DFT results

1. NiIn<sub>8</sub>Se<sub>7</sub> in R3m: HSE06 calculated bandgap 0.4 eV
2. NaBaHfSbO<sub>6</sub> in P4<sub>2</sub>/nnm: HSE06 E<sub>f</sub> -2.5 eV atom⁻¹
3. Sr<sub>3</sub>Si<sub>2</sub>O<sub>7</sub> in P2<sub>1</sub>/c: r2SCAN magnetization M 0.0 Bohr magnetons per atom
4. Zn<sub>3</sub>Al<sub>2</sub>Sb<sub>2</sub>Te<sub>3</sub> in C2: r²SCAN+rVV10 volume per atom 29 Å^3/atom
5. MoTe in P2<sub>1</sub>3: r²SCANh calculated bandgap 0.8 eV
6. Hf<sub>2</sub>SbN<sub>2</sub> in C2/m: r2SCAN volume per atom 19 Å^3/atom
7. Lu<sub>5</sub>CdSc<sub>5</sub>SiO<sub>18</sub> in Pc: r²SCAN0 magnetization M 0.0 Bohr magnetons per atom
8. Li8Cd4InSn2SbTe16 in Pm: r2SCAN mass per unit volume 4.70 g/cm³, E<sub>compound</sub> − E<sub>competing</sub> phases 34 meV/atom, cohesive energy of the solid 2.67 eV atom⁻¹
9. TaS (tantalum monosulfide) in I4<sub>1</sub>md: r²SCAN+rVV10 bulk modulus B 216 GPa
10. MgSe<sub>2</sub> in Pnnm: r2SCAN E<sub>f</sub> -1.0 eV atom⁻¹
11. V<sub>3</sub>W<sub>13</sub>SnAs in I4mm: PBEsol bulk modulus B 235 GPa
12. BiTeI (bismuth telluroiodide) in P3m1: r²SCAN+D4 calculated difference between the minimum direct gap and the fundamental band gap of the freestanding monolayer 0.35 eV, depth of the highest occupied state below the vacuum level in an isolated layer 6.01 eV, vacuum level difference across the freestanding monolayer 0.40 eV, calculated ΔE<sub>g</sub> (free-standing 1L − bulk) 0.35 eV, total magnetic moment per area of an isolated single layer 0 μB per nm²
13. Bi<sub>3</sub>SbTe<sub>6</sub> in R-3m: HSE06 calculated smallest direct band-gap energy E<sub>g</sub>,dir 0.71 eV
14. (041) Mn<sub>2</sub>GaB<sub>2</sub> surface in Cmmm: r2SCAN surface energy σ 1.4 J m-2
15. KNbSi3O9 in P-6c2: r2SCAN E<sub>f</sub> -3.0 eV atom⁻¹
16. NaSr<sub>2</sub>Th<sub>2</sub>Os<sub>6</sub>Si<sub>6</sub> in I4/mmm: r2SCAN mass per unit volume 9.22 g/cm³, E<sub>compound</sub> − E<sub>competing</sub> phases 6 meV/atom, cohesive energy of the solid 6.14 eV atom⁻¹, density of states at the Fermi level 0.58 per eV per atom
17. Zr<sub>12</sub>Ni<sub>13</sub>Si<sub>11</sub> in Pm: r2SCAN G 96 GPa, modulus of elasticity 243 GPa
18. Na<sub>26</sub>ScNb<sub>7</sub>O<sub>32</sub> in P1, element: Na: r2SCAN binding energy E<sub>b</sub> of the least strongly bound sodium atom 1.26 eV, deintercalation potential of the least strongly bound Na atom 1.26 V, effective volume of the most weakly bound Na atom 10.8 Å^3, change in total magnetic moment of the cell on removing one Na atom 1 μB, Na deintercalation onset voltage 1.26 V
19. InAl3Sb4 in Pmn21: HSE06 with spin-orbit coupling difference between the direct and fundamental band gaps (HSE06+SOC) 0.00 eV, decrease in the HSE06 bandgap on including SOC 0.23 eV
20. Ni<sub>2</sub>Cu in Pmmn: r2SCAN volume per atom 11 Å^3/atom
21. TlGa<sub>8</sub>Al<sub>7</sub>As<sub>16</sub> in I-42m: HSE06 volume per atom 23 Å^3/atom
22. 1T-tantalum diselenide: r2SCAN E<sub>f</sub> -0.9 eV atom⁻¹
23. Ag<sub>2</sub>InGaO<sub>4</sub> in P-3m1: HSE06 magnetization M 0.0 Bohr magnetons per atom
24. TmLuO<sub>2</sub>(O<sub>2</sub>) in P2/m, (11-1) facet: r²SCAN+rVV10 (remark: 4f levels left out) EA (semi-local DFT) 1.60 eV, E<sub>vac</sub> − E<sub>VBM</sub> (semilocal DFT) 5.96 eV